- rhombohedral Al₂B₃N₅ (R3m), under uniaxial strain of +1.5% in the [0001] direction: GGA-PBEsol mean electron mass 0.45 m_e